{"compound": "tetragonal YbRu2Ge2", "space_group": "I4/mmm, tetragonal", "system": "(100) slab, 4.2 Å film", "method": "DFT-PBEsol", "remark": "doubtful: the average over energy may be far from the value at the Fermi level itself, and can even change the other way", "DOS within ~0.2 eV of EF [states/eV per atom]": 2.164}
{"compound": "orthorhombic Mg2ZnO3", "space_group": "Ama2, orthorhombic", "system": "(010) slab, 11.9 Å film", "method": "DFT (LDA)", "ionization energy [eV]": 5.96}
{"compound": "CaLa3Pt8", "space_group": "Cm", "system": "K substituting for La (next to 1 Ca, 3 La and 12 Pt), 1 in 9", "method": "DFT-r2SCAN", "DOS within ~0.4 eV of EF [states/eV per atom]": 0.533}
{"compound": "trigonal CaH2O2", "space_group": "P-3m1, trigonal", "method": "DFT-r2SCAN", "calculated width of the largest electronic gap close to EF [eV]": 5.005, "calculated gap between the highest occupied and lowest unoccupied levels [eV]": 5.005}
{"compound": "tetragonal HfPd2In", "space_group": "P4/mmm, tetragonal", "system": "(110) slab, 9.5 Å film", "method": "BEEF-vdW", "calculated electronic band gap [eV]": 0.00, "measured": "bulk HfPd2In (Heusler, Fm-3m): band gap = 0 eV (a metal, no gap)"}
{"compound": "monoclinic Pt4Cu3Al", "space_group": "C2/m, monoclinic", "system": "(100) slab, 7.9 Å film", "method": "DFT-HSE06", "remark": "doubtful: it includes the strain energy of another functional's geometry", "surface energy per unit area [J/m²]": 1.87}
{"compound": "monoclinic Cu2HgGeSSe3", "space_group": "Cm, monoclinic", "method": "DFT-HSE06", "calculated electronic band gap [eV]": 0.67}
{"compound": "tetragonal RhPt", "space_group": "P4/nmm, tetragonal", "system": "V_Pt^{0} center, 32-atom cell", "method": "DFT-r2SCAN", "mean outward relaxation of the nearest neighbours around the defect [Å]": -0.058, "largest host-atom relaxation distance [Å]": 0.074}
{"compound": "monoclinic CoPt4Ni3Si8", "space_group": "Pm, monoclinic", "system": "Co_Pt^{0} center (site 4 of 4), 32-atom cell", "method": "DFT-r2SCAN", "DOS within ~0.4 eV of EF [states/eV per atom]": 0.253}
{"compound": "Ga2Si2O7", "space_group": "C2/m", "system": "(110) surface, 14.5 Å film", "method": "HISS", "ionization energy [eV]": 9.87}
{"compound": "trigonal Si3GeSn2", "space_group": "P3m1, trigonal", "system": "Si_Sn^{0} center (site 4 of 4), 36-atom cell", "method": "DFT (LDA)", "DOS within ~0.4 eV of EF [states/eV per atom]": 0.182}
{"compound": "cubic YScPt2", "space_group": "Fm-3m, cubic", "method": "DFT-HSE06", "DOS within ~0.4 eV of EF [states/eV per atom]": 0.456}
{"compound": "Ru2CuAl3", "space_group": "P4/nmm", "system": "(100) surface, 4.2 Å film", "method": "HSE12s", "remark": "doubtful: it includes the strain energy of another functional's geometry", "surface energy per unit area [J/m²]": 2.10}
{"compound": "orthorhombic Cs2PdS2", "space_group": "Cmc2_1, orthorhombic", "system": "(100) slab, 7.4 Å film", "method": "r²SCAN+D3(BJ)", "conduction band minimum below the vacuum level [eV]": 1.64}
{"compound": "tetragonal Au3Ag2", "space_group": "I4/mmm, tetragonal", "system": "V_Au^{0} center (next to 4 Ag and 8 Au), 25-atom cell", "method": "rMS-RPBEl", "DOS within ~0.4 eV of EF [states/eV per atom]": 0.258}
{"compound": "monoclinic Mg8Rh2Au", "space_group": "C2/m, monoclinic", "method": "MACE-MPA-0 (machine-learned potential)", "lowest optical phonon frequency at Γ (imaginary shown as negative) [cm⁻¹]": 41.58}
{"compound": "Zr3In2Al", "space_group": "P4/mmm", "system": "(110) surface, 4.4 Å film", "method": "DFT-PBEsol", "DOS within ~0.2 eV of EF [states/eV per atom]": 1.991}
{"compound": "tetragonal Nb2RhCo", "space_group": "P4/mmm, tetragonal", "method": "r²SCAN+rVV10", "DOS within ~0.2 eV of EF [states/eV per atom]": 0.885}
{"compound": "hexagonal Cs2NaAs", "space_group": "P6_3/mmc, hexagonal", "method": "DFT-PBEsol", "remark": "doubtful: it relaxed to a cell whose proportions differ from the given one's by over 8%", "hole conductivity effective mass (directional harmonic mean) [mₑ]": 2.463, "isotropic shear modulus μ (Hill approximation) [GPa]": 7.16, "Young's modulus (Voigt–Reuss–Hill average) [GPa]": 17.82, "elastic tensor component C11 [GPa]": 26.93, "elastic tensor component C12 [GPa]": 10.42, "elastic tensor component C13 [GPa]": 8.86}
{"compound": "La2WO6", "space_group": "P21/c", "system": "Cl substituting for O (site 2 of 3), 8.33% Cl", "method": "GW (G0W0@HSE06)", "calculated width of the largest electronic gap close to EF [eV]": 3.072, "calculated gap between the highest occupied and lowest unoccupied levels [eV]": 2.450}
{"compound": "monoclinic LaNi8P2", "space_group": "C2/m, monoclinic", "system": "V_Ni^{0} center (next to 9 Ni and 1 P), 33-atom cell, from the pure elements", "method": "DFT-PBEsol", "E_form [eV]": 1.64}
{"compound": "cubic PdSe2", "space_group": "Pa-3, cubic", "system": "Re_Pd center, 1 in 8", "method": "DFT-r2SCAN", "DOS within ~0.4 eV of EF [states/eV per atom]": 0.536}
{"compound": "trigonal LaYZn2In2", "space_group": "P-3m1, trigonal", "system": "(11-20) slab, 4.6 Å film", "method": "DFT-HSE06", "calculated electronic band gap [eV]": 0.00}
{"compound": "Ta3Mo5", "space_group": "I4mm", "method": "EAM (force field)", "atomic volume [Å³ per atom]": 16.4}